Computed values

When PtCo₃Sn₂Si₂ [Pm] is calculated with PET-OMat-S (machine-learned potential), the bulk modulus is 134 GPa.